DFT results

[SCAN+rVV10] Be4TeO3 (P-43m, No. 215): volume = 10.3 Å³/atom